DFT results

At the HSE06 on r²SCAN geometries level, an In atom (bonded to 6 O; 3.82 Å from the defect) at an O vacancy holding two H (charge +2; as one H on metal and a hydroxyl; the missing O was bonded to 1 In and 2 Zn; nearest metals Zn at 1.9 Å, Zn at 2.0 Å, In at 2.2 Å, Zn at 2.7 Å and Zn at 3.1 Å) in amorphous In-Ga-Zn-O (In:Ga:Zn = 5:1:6) (remark: such values missed their lab check, which had only other elements; a learned potential made the glass) shows a ¹¹⁵In nuclear quadrupole coupling constant (C_Q) of 113 MHz.

According to r2SCAN, an In atom (bonded to 5 O; to 4 O without the defect; 3.72 Å from the defect) at an O vacancy (charge +2; the missing O was bonded to 2 In and 1 Ga; nearest metals In at 2.0 Å, Ga at 2.1 Å, In at 2.7 Å, Zn at 3.1 Å and Ga at 3.1 Å) in amorphous In-Ga-Zn-O (In:Ga:Zn = 4:1:1) (remark: such values missed their lab check, which had only other elements; a learned potential made the glass) has a ¹¹⁵In nuclear quadrupole coupling constant (C_Q) of -239 MHz and an asymmetry parameter of the nuclear quadrupole interaction of 0.84.